First-principles data

Q: What does r2SCAN-D4/SMD//B3LYP-D4 give for the aqueous cleavage of the Si-O bond of SiH3-OSiH3 (a cluster model of hydrogen silsesquioxane) by acid hydrolysis with H3O⁺ (plus 3 explicit H2O, etchant conc. 1 M, proceeding associatively) (remark: this method missed its lab check; probably too high, as the hydronium must stay beside the bond)?
A: The Gibbs energy of the reactant complex relative to the separated reactants (25 °C) is 36.2 kJ/mol, the Gibbs energy of the first intermediate relative to the separated reactants (adduct, 25 °C) is 71.6 kJ/mol, the Gibbs energy of the second transition state relative to the separated reactants (H transfer, 25 °C) is 69.0 kJ/mol, the Gibbs energy of the second intermediate relative to the separated reactants (adduct, 25 °C) is 70.0 kJ/mol, the Gibbs energy of the third transition state relative to the separated reactants (Si-O breaks and H transfer, 25 °C) is 69.1 kJ/mol and the Gibbs energy of the product complex relative to the separated reactants (25 °C) is 44.4 kJ/mol.

Task: estimate the HSE06 + Boltzmann transport with a constant mean free path result for tetragonal HfCuSiAs (P4/nmm) (relaxed using the r2SCAN functional) (remark: the same calculation in r2SCAN missed its lab check; a component's sign depends on the scattering that is assumed; so anisotropic that a polycrystal's value can lie far from the mean).
Answer: ordinary weak-field Hall coefficient at 295 K (negative if electron-like) (field along a) -10.4 ×10⁻¹⁰ m³/C, ordinary weak-field Hall coefficient at 295 K (negative if electron-like) (field along c) 0.174 ×10⁻¹⁰ m³/C and ordinary weak-field Hall coefficient at 295 K (negative if electron-like) (averaged over directions) -6.90 ×10⁻¹⁰ m³/C

Q: What does r2SCAN+rVV10 give for an Ir(110) substrate with a pseudomorphic Pd coating (3 ML thick)?
A: The work function is 4.83 eV, the shortest distance from the first layer to substrate Ir is 2.71 Å, the Bader charge per atom of the first layer is 0.03 e, the magnitude of the top layer's Hirshfeld spin moment per atom is 0.01 μB and the top layer's d-band centre relative to the Fermi level is -1.71 eV.

Task: estimate the r²SCAN result for SiGe (F-43m) at 6.25% B occupancy of the Ge site (1.5×10²¹ B atoms per cm³) (neutral dopants arranged periodically in an ordered alloy, fixed undoped r2SCAN cell, without spin-orbit interaction) (remark: not checked against measurements).
Answer: Fermi level below the valence band edge (undoped host with as many holes in jellium) 0.448 eV